crystal & symmetry & functional & remark & result & measured \\
\hline
Nb$_3$Co$_5$B$_2$ & #127 & r2SCAN & - & magnetic moment 0.60 μB per atom & - \\
GdYO$_2$Br$_2$ & #99 & r2SCAN+rVV10 & - & formation energy -3.24 eV per atom & - \\
Zr$_3$RuRh$_2$ & #123 & r2SCAN & - & colour CIELAB (L*) 71; colour CIELAB (a*) 7; colour CIELAB (b*) 3; colour CIELAB (C*) 7 & - \\
UNSe & #129 & r2SCAN & - & sizes of spin moments (with spin-orbit coupling, U) 0.89 μB; sizes of spin moments (with spin-orbit coupling, Se) 0.14 μB; net spin moment (with spin-orbit coupling) 0.85 μB per formula unit & - \\
ZnInAlSe$_4$ & #82 & r2SCAN+rVV10 & - & energy above hull 2 meV/atom; cohesive energy 3.55 eV/atom; density 4.93 g/cm³ & - \\
Cu$_5$Au$_6$Al & #10 & r2SCAN & - & nearest neighbours (Au–Al) 2.66 Å; nearest neighbours (Cu–Au) 2.66 Å & - \\
Th(AsO$_4$)Br & #12 & r2SCAN shifted to the HSE06 gap & - & onset of direct absorption at 1 per μm 5.06 eV; calculated onset above band gap 0.61 eV; onset of direct absorption at 10 per μm 5.42 eV; direct absorption at 589 nm 0.00 per μm; efficiency of an ideal solar cell 0.5 μm thick by direct absorption 0.0 % & - \\
CaScAl$_4$ & #216 & r2SCAN & - & permittivity at 633 nm (ε1) 9.7; permittivity at 633 nm (ε2) 28 & - \\
YCuF$_5$ & #15 & r2SCAN+U & - & energy above hull 57 meV/atom; density 4.07 g/cm³ & - \\
Rb$_2$Ni(SO$_4$)$_2$·6H$_2$O & #14 & r2SCAN+U shifted to the HSE06 gap & - & onset of direct absorption at 1 per μm 6.63 eV; calculated onset above band gap 0.29 eV; onset of direct absorption at 10 per μm 8.99 eV; direct absorption at 589 nm 0.00 per μm; efficiency of an ideal solar cell 0.5 μm thick by direct absorption 0.0 % & - \\
Ni$_{14}$ZnSn & #123 & r2SCAN & - & formation energy -0.03 eV per atom & - \\
La$_4$Pd$_2$Au$_5$ & #10 & r2SCAN & - & electrons per atom (filled shells, Au 5d) 9.6; band centre from the Fermi level (filled shells, Au 5d) -4.87 eV & - \\
CsC$_4$O$_3$N$_2$H$_4$I & #2 & r2SCAN & - & bulk over shear modulus 2.06; longitudinal sound speed 2.70 km/s; transverse sound speed 1.47 km/s; mean sound speed 1.64 km/s; Debye temperature 194 K; minimum lattice thermal conductivity 0.50 W/(m K) & - \\
Ba$_2$CaAs$_2$ & #14 & r2SCAN+rVV10 & - & elastic constant (C44) 12.6 GPa; elastic constant (C55) 13.3 GPa; elastic constant (C66) 18.3 GPa; elastic constant (C15) -3.9 GPa; elastic constant (C25) 0.8 GPa; elastic constant (C35) 1.0 GPa & - \\
ZrPd$_2$In$_2$ & #59 & r2SCAN & - & states at the Fermi level per eV per atom of its element (Zr 4d) 0.83; states at the Fermi level per eV per atom of its element (Pd 4d) 0.19; states at the Fermi level per eV per atom of its element (In 5s) 0.031; states at the Fermi level per eV per atom of its element (In 5p) 0.31 & - \\
CsNpCl$_6$ & #166 & HSE06 & - & calculated least direct gap 2.58 eV & - \\
YbBO$_2$(OH) & #14 & r2SCAN & - & nearest neighbours (H–O) 1.01 Å; nearest neighbours (B–O) 1.36 Å; nearest neighbours (Yb–O) 2.33 Å & - \\
YScNi & C2/m & r2SCAN & - & mean Bader basin volume (Y) 20.9 Å³; mean Bader basin volume (Sc) 18.6 Å³; mean Bader basin volume (Ni) 27.1 Å³ & - \\
cuprous azide (CuN$_3$) & #141 & r2SCAN+rVV10 & - & density 3.85 g/cm³ & CuN3 (tetragonal, I41/a): density 3.26 g/cm³ (298 K) \\
Na$_4$CeAc$_3$S$_8$ & #166 & r2SCAN+rVV10 & - & energy above hull 10 meV/atom; cohesive energy 4.90 eV/atom; density 4.61 g/cm³; formation energy with spin-orbit coupling -2.090 eV/atom & - \\
Ti4Se5S & C2/m & r2SCAN & - & volume 19.7 Å³ per atom & - \\
K$_3$WN$_3$ & #63 & r2SCAN & - & nearest neighbours (W–N) 1.82 Å; nearest neighbours (K–N) 2.75 Å & - \\
BaCd$_2$SbAs & #156 & r2SCAN+rVV10 & - & quadrupole coupling size (Sb) 1.82 MHz; highest NQR line (Sb) 0.546 MHz; field gradient Vzz (As) -4.53 ×10²¹ V/m²; field gradient's asymmetry (As) 0.00; quadrupole coupling size (As) 34.0 MHz; highest NQR line (As) 17.0 MHz & - \\
Zr4MoCu3 & P4/mmm & r2SCAN & - & nearest neighbours (Zr–Cu) 2.84 Å; nearest neighbours (Zr–Mo) 2.84 Å & - \\
η-Zr$_4$Cu$_2$O & - & r2SCAN & metallic, and in good metals electrons carry most of the heat & bulk over shear modulus 2.24; longitudinal sound speed 5.61 km/s; transverse sound speed 2.97 km/s; mean sound speed 3.32 km/s; Debye temperature 388 K; minimum lattice thermal conductivity 0.99 W/(m K) & - \\
RbK2Ag3P2 & R-3m & r2SCAN+rVV10 & - & quadrupole coupling size (K) 0.520 MHz; highest NQR line (K) 0.260 MHz; field gradient Vzz (Ag) -21.0 ×10²¹ V/m²; field gradient's asymmetry (Ag) 0.12; field gradient Vzz (P) 0.89 ×10²¹ V/m²; field gradient's asymmetry (P) 0.00 & - \\
C7H4O3Pb & P21/c & r2SCAN+rVV10 & - & electron mass within layers 2.6 m_e; electron density of states mass 1.9 m_e; effective density of conduction states at 300 K 6.4e+19 per cm³; distance to the next conduction band 0.02 eV; hole mass 3.5 m_e; hole mass within layers 3.3 m_e & - \\
Ba$_2$MgScSe$_5$ & #36 & r2SCAN+rVV10 & - & elastic constant (C11) 74.5 GPa; elastic constant (C12) 29.0 GPa; elastic constant (C13) 36.8 GPa; elastic constant (C22) 47.8 GPa; elastic constant (C23) 30.5 GPa; elastic constant (C33) 58.1 GPa & - \\
Rb$_2$Sc$_2$Sb$_2$O & #139 & r2SCAN+rVV10 & - & formation energy -1.54 eV per atom & - \\
Y3RhAg2 & P-3m1 & r2SCAN & - & electrons per atom (filled shells, Y 4d) 2.1; band centre from the Fermi level (filled shells, Y 4d) -2.01 eV; electrons per atom (filled shells, Rh 4d) 8.4; band centre from the Fermi level (filled shells, Rh 4d) -2.24 eV; electrons per atom (filled shells, Ag 4d) 9.7; band centre from the Fermi level (filled shells, Ag 4d) -5.36 eV & - \\
Cs3Br2Cl & Immm & r2SCAN+rVV10 & - & electron effective mass 0.40 electron masses & - \\
Cu$_2$InS$_3$ & #9 & HSE06 & - & calculated band gap 0.00 eV & - \\